Calculated properties

Crystal & Symmetry & Case & Theory & Remark & Result \\
\hline
monoclinic LiLa₂RuO₆ & #14 & neutral La antisite on the Ru site (La_{Ru}), 40-atom supercell & PBE0 & not the ground state & computed widest gap near the Fermi level 1.680 eV; computed gap between filled and empty levels 0.778 eV; net spin moment of the cell 7 μB; largest spin moment on one atom 1.785 μB \\
KNaPH & P3m1 & Ba substituting for K, 1 in 18 & BEEF-vdW & - & computed widest gap near the Fermi level 1.102 eV; computed gap between filled and empty levels 0.000 eV \\
triclinic Cd₄HgS₄Se & #1 & - & hybrid DFT (HSE06) & - & computed widest gap near the Fermi level 1.464 eV; computed gap between filled and empty levels 1.464 eV \\
hexagonal Tl₃OAt & #194 & neutral At vacancy (V_{At}), 30-atom supercell & hybrid DFT (HSE06) & - & computed widest gap near the Fermi level 1.530 eV; largest spin moment on one atom 0.021 μB \\
tetragonal MgAl₂O₄ (magnesium aluminum oxide) & #141 & P substitutional on Al (P_{Al}), site fraction 1/8 & HSEsol & - & computed widest gap near the Fermi level 3.612 eV; computed gap between filled and empty levels 3.612 eV \\
monoclinic KLaGeSe₄ & #4 & - & hybrid DFT (HSE06) & - & computed widest gap near the Fermi level 2.655 eV; computed gap between filled and empty levels 2.655 eV \\
Ga3AlP2Sb2 & C2 & Se substituting for P, 1 in 8 & hybrid DFT (HSE06) & - & computed widest gap near the Fermi level 1.405 eV; computed gap between filled and empty levels 0.000 eV \\
Mg2InSbN4 & Pmn21 & Bi substituting for Sb, 1 in 4 & DSH & - & computed widest gap near the Fermi level 2.458 eV; computed gap between filled and empty levels 2.458 eV \\
BeZnTe2 & Pmc21 & - & DFT (PBEsol) & - & computed widest gap near the Fermi level 1.581 eV; computed gap between filled and empty levels 1.581 eV \\
monoclinic ScInAlN₃ & #15 & - & DFT (PBEsol) & - & computed widest gap near the Fermi level 1.919 eV; computed gap between filled and empty levels 1.919 eV \\
SnGeSi4N8 & I-4 & neutral Si interstitial, 56-atom cell & hybrid DFT (HSE06) & - & computed widest gap near the Fermi level 1.915 eV; computed gap between filled and empty levels 1.915 eV \\
tetragonal Cd₂GeSe₄ & #121 & - & DD-RSH-CAM & - & computed widest gap near the Fermi level 2.775 eV; computed gap between filled and empty levels 2.775 eV \\